Calculated properties

Within DFT (PBEsol), W2Pt4Ni3 (space group C2/m) is found to have an average DOS within approximately ±0.2 eV of the Fermi level of 0.465 states/eV per atom, an arithmetic mean of the Voigt and Reuss shear moduli of 124.1 GPa, a Hill Young's modulus EH of 326.2 GPa, a νH of 0.315, a polycrystalline longitudinal elastic wave velocity vl of 5.041 km s⁻¹ and a polycrystalline shear wave velocity of 2.621 km s⁻¹. Within LDA (VWN), MnCoAl (space group I4mm) is found to have a calculated bandgap energy of 0.00 eV. Within DFT (PBEsol), TiNiAl6 (space group C2/m) (C2/m configuration, 83% heteroatomic pairs) is found to have a cell volume per atom of 14.8 Å3/atom. As measured, In3Se4 (R-3m) has a = 3.964, c = 39.59 Å (layered rhombohedral). In3Se4 (space group R-3m) was studied in r2SCAN+D3(BJ), where its cell length a equals 3.997 angstrom, its unit cell dimension c equals 38.27 angstrom, its density equals 6.211 g cm⁻³ and its nearest-neighbor distance averaged over all atoms equals 2.725 angstrom. AgTeS2 (space group Pmn2_1) (at 2 gigapascals) was studied in HSE06 hybrid DFT, where its average DOS within approximately ±0.2 eV of the Fermi level equals 0.117 states/eV per atom. ruthenocene (C10H10Ru) (applied [100]–[001] shear of +4.5%) was studied in HSE06+D3, where its calculated minimum vertical band gap equals 5.171 eV, its elastic strain energy equals 0.444 meV per atom and its shear stress σs equals 0.314 GPa. TaVPt2Se8 (space group P-1) was studied in PBEsol+SOC, where its magnetization M equals 0.15 Bohr magnetons per atom. Mg2AgCl5 (space group Cmcm) was studied in HSE06 hybrid DFT, where its enthalpy of formation equals -1.59 eV atom⁻¹. Ag2ZnSiSe2Te2 (space group C2) (-2% strain applied along the [100] axis) was studied in DFT (PBEsol), where its elastic strain energy equals 1.333 meV per atom and its uniaxial normal stress (compression negative) equals -0.754 GPa. CsCaClBr2 (space group Cmcm) was studied in DFT (PBEsol), where its directionally averaged hole effective mass (harmonic mean) equals 1.067 m₀, its arithmetic mean of the Voigt and Reuss shear moduli equals 9.88 GPa, its Hill Young's modulus EH equals 25.65 GPa, its νH equals 0.299 and its polycrystalline longitudinal elastic wave velocity vl equals 3.066 km s⁻¹. In5P3Sb2 (space group Imm2) (+4.5% biaxial strain in the (001) plane) was studied in PET-MAD-S 1.6 (machine-learned potential), where its cell volume per atom equals 30.0 Å3/atom. Within WC, Pb2CdSnTe4 (space group P2/m) is found to have a cell volume per atom of 31.7 Å3/atom. Within Stillinger-Weber (force field), Cd6S5Se (space group P31m) is found to have a lowest zone-centre optic mode frequency (negative when imaginary) of 91.74 cm^-1. Cd3HgSe4 (space group Pm) was studied in PET-MAD-S 1.6 (machine-learned potential), where its cell volume per atom equals 29.1 Å3/atom. Within MS2, HfTiO4 (hafnium titanate) (space group P-42_1m) ((001) plane strained biaxially by +1.6%) is found to have a cell volume per atom of 11.7 Å3/atom. Sn2PtS3Se3 (space group P3m1) (-1% strain applied along the [1-100] axis) was studied in r2SCAN+D3(BJ), where its elastic strain energy equals 0.925 meV per atom and its uniaxial normal stress (compression negative) equals -1.262 GPa.